Sr2OF2 in P-3m1 / DFT (r2SCAN) / hydrogenic donor binding energy 99.23 meV / aB* of a hydrogen-like donor 7.4 Å / total (electronic + ionic) dielectric constant ε0 for screening of a point charge 10.4
CsNaSe2 in Pmc21 / G₀W₀@r2SCAN / calculated electronic energy gap Eg in the G0W0 approximation 2.92 eV